Simulation summary

Calculations on the band of the symmetric C-H stretch of CH3 bonded to Si (9 modes per cell) on CH₃-terminated Si(111) (one CH₃ per surface Si atom) (simulation cell of 1.2 nm²) with r2SCAN+rVV10 (remark: not checked against measurements; this method's intensities are noisy on Si and Ge, and weak ones by twofold or more) yield an infrared intensity I_⊥ (per cell, field perpendicular to the surface plane) of 42 km/mol.
Calculations on the band of the bend of CH bonded to two C and Ru (mixed with the skeletal bend at CH bonded to two C and Ru; the 5th highest in wavenumber of 5 such; 6 modes per cell) at the reacting site after the step O-H* + Ru(EtCp)(dmpd) → O-Ru(EtCp)* + Hdmpd (dmpd = 2,4-dimethylpentadienyl) on α-cristobalite SiO₂(101) surface with 4.9 single silanol groups per nm² (simulation cell of 1.6 nm²) with DFT-PBEsol (remark: not checked against measurements; the product may have lower forms; rough, from few k-points) yield an infrared band strength per cell, summed over the two in-plane axes of 210 km/mol.